5-cation-layer CeO2(111) slab (fluorite, Fm-3m) in vacuum, each surface carrying 7 added H2O per 51 Å²; r²SCAN+rVV10 (remark: not checked against measurements); mean cation Bader charge in cation layer 1 (counted from the surface, mean of both faces): 2.41 e; mean cation Bader charge in cation layer 2 (counted from the surface, mean of both faces): 2.39 e; mean cation Bader charge in cation layer 3 (counted from the surface, mean of both faces): 2.39 e
zinc-blende GaAs (F-43m), Mo on Ga's site, charge +1, 2 unpaired electrons; HSE (remark: from a small supercell, whose images affect the defect strongly); on-site force constant of Mo (in any direction): 14.4 eV/Å²